Task: estimate the HSE06 result for ZnLi2SiTe4 (space group I-42m).
Answer: volume per atom 29 Å³ per atom

Q: What does r2SCAN give for Si5C (space group I-4m2) (at a pressure of 2.5 GPa)?
A: The volume per atom is 16 Å³ per atom.